DFT results

compound & system & method & mean length of its Al-Al bonds to the surface (before the kick) [Å] & Al-Br bond length within the group (before the kick) [Å] & total Bader charge of the group (before the kick) [e] & Bader charge of the kicked Al (before the kick) [e] & mean Bader charge of the Al bonded to it (before the kick) [e] \\
\hline
clean Al(110) surface after addition of 1.1 Br/nm² & recoil ejection of AlBr from the surface, AlBr group with 7 Al–Al bonds to the solid and its Al at 2.32 Å below the outermost atom, launched as a whole along the outward normal, 0.90 nm² surface cell, T = 0 K & DFT-r2SCAN & 2.83 & 2.32 & -0.15 & 0.64 & 0.05 \\